Q: What does DD-RSH-CAM give for monoclinic Sr₂AgAuO₄ [C2/m, #12] (biaxially strained by +0.5% in the (100) plane)?
A: The calculated smallest direct gap is 2.421 eV.

Task: estimate the r²SCAN+rVV10 result for rhombohedral MoBr₆ [R-3, #148] (under 4 GPa) (remark: doubtful: the gap is so narrow that the bands may be crossed or inverted).
Answer: calculated smallest direct gap 0.117 eV

Task: estimate the sX-LDA result for tetragonal In₄As₂PSb [I-4, #82] (biaxially strained by +1% in the (001) plane).
Answer: calculated smallest direct gap 0.195 eV, energy relative to the unstrained cell 1.432 meV/atom and mean in-plane stress, positive in tension 0.808 GPa

Q: What does evGW0@r²SCAN give for monoclinic Ba₂SrPbSe₄ [P2/m, #10] (biaxially strained by +0.75% in the (001) plane)?
A: The calculated smallest direct gap is 3.228 eV.

Q: What does DD-PBE0 give for BaCaS2 [R-3m] (on the lattice of SrCaS2)?
A: The calculated smallest direct gap is 3.706 eV.

Q: What does GW (G0W0 from r²SCAN) give for BaSrCaF6 [Imm2]?
A: The calculated smallest direct gap is 10.08 eV.

Task: estimate the PBEsol+D3 result for rhombohedral InBPSb [R3m, #160] (-0.5% strain applied along the [0001] axis).
Answer: calculated smallest direct gap 0.696 eV

Task: estimate the evGW0@PBEsol result for chalcopyrite CuGaS2 [I-42d] (-1.5% biaxial strain in the (001) plane).
Answer: calculated smallest direct gap 1.937 eV
In experiments on unstrained CuGaS2 (I-42d), the band gap is 2.4 eV.

Q: What does HSE06 give for 2H delafossite CuAlO₂ (under 12 GPa)?
A: The calculated smallest direct gap is 4.021 eV.

Q: What does evGW@r²SCAN give for In2Al3As2Sb3 [R3m] (remark: doubtful: the result may have an error that comes from the set-up or the analysis)?
A: The calculated smallest direct gap is 1.098 eV.

Task: estimate the GLLB-SC result for tetragonal AlB₃N₄ [P-4m2, #115] (under 6 GPa).
Answer: calculated smallest direct gap 5.707 eV

Task: estimate the r²SCAN0 result for monoclinic AlSiTe₃ [C2/m, #12].
Answer: calculated smallest direct gap 2.652 eV

Task: estimate the HSE06 result for PbGe3Si6 [Imm2].
Answer: calculated smallest direct gap 0.338 eV

Task: estimate the r²SCAN result for monoclinic Zn₂Si₂PAs₃ [C2, #5] ((001) biaxial strain, ε_∥ = +3%, ε_⊥ = 0).
Answer: calculated smallest direct gap 1.425 eV

Task: estimate the r²SCAN result for tetragonal CdZnO₂ [I4₁/amd, #141] (in the unit cell of MgZnO₂).
Answer: calculated smallest direct gap 3.363 eV

Task: estimate the HSE06 result for monoclinic Ag₂Ga₂SeTe₃ [C2, #5].
Answer: calculated smallest direct gap 1.207 eV and hole mass (harmonic mean over directions) 0.222 m_e

Task: estimate the HSE06 result for Ge3Se4O2 [P1] (-2.4% biaxial strain in the (010) plane).
Answer: calculated smallest direct gap 2.453 eV

Task: estimate the revM11 result for trigonal AsSeCl [P3m1, #156] (biaxially strained by +3% in the (0001) plane).
Answer: calculated smallest direct gap 5.827 eV

Task: estimate the TASK result for trigonal CsSrBiBr₆ [P312, #149] (biaxially strained by -0.8% in the (11-20) plane).
Answer: calculated smallest direct gap 4.845 eV

Q: What does DD-RSH-CAM give for CsK2InCl4 [P2/m]?
A: The calculated smallest direct gap is 6.042 eV.

Q: What does PBEsol give for rhombohedral Sr₃Ta₂O₈ [R-3m, #166] (in the unit cell of Ba₃Ta₂O₈)?
A: The calculated smallest direct gap is 3.800 eV.

Q: What does HSE06 give for Co2SbAsS2 [P21] (+3% uniaxial strain along [001], other dimensions held)?
A: The calculated smallest direct gap is 1.778 eV, the energy relative to the unstrained cell is 12.23 meV/atom and the uniaxial stress, positive in tension is 8.178 GPa.

Task: estimate the PBEsol result for monoclinic Ca₂MgTeO₆ [C2/m, #12].
Answer: calculated smallest direct gap 3.200 eV

Task: estimate the HSE06 result for Cd5MgSe3Te3 [P3m1].
Answer: calculated smallest direct gap 1.139 eV and hole mass (harmonic mean over directions) 0.321 m_e

Q: What does GW (G0W0 from PBEsol) give for rhombohedral Li₄AgCl₅ [R3m, #160]?
A: The calculated smallest direct gap is 4.915 eV.

Task: estimate the r²SCAN+D3(BJ)-ATM result for orthorhombic YLuO₃ [Pnma, #62] ((001) biaxial strain, ε_∥ = +4.5%, ε_⊥ = 0).
Answer: calculated smallest direct gap 4.544 eV

Task: estimate the HSE06 result for orthorhombic TlCuHfSe₃ [Cmcm, #63].
Answer: calculated smallest direct gap 1.179 eV

Q: What does LDA give for trigonal Zn₂Al₂S₂Se₃ [P-3m1, #164]?
A: The calculated smallest direct gap is 0.623 eV.

Q: What does GW (G0W0 from HSE06) give for monoclinic Sc₂InGaN₄ [Cm, #8]?
A: The calculated smallest direct gap is 2.785 eV.

Task: estimate the HISS result for trigonal Mg₅HgS₂Te₄ [P3m1, #156].
Answer: calculated smallest direct gap 1.836 eV

Task: estimate the PBEsol result for orthorhombic KNa₂P [Pmmn, #59] (biaxially strained by -0.75% in the (001) plane).
Answer: calculated smallest direct gap 0.279 eV

Q: What does HSE06 give for rhombohedral Cd₃Hg₂SeTe₄ [R3m, #160] ((10-10) biaxial strain, ε_∥ = -2.4%, ε_⊥ = 0)?
A: The calculated smallest direct gap is 0.690 eV, the energy relative to the unstrained cell is 12.32 meV/atom and the mean in-plane stress, positive in tension is -2.536 GPa.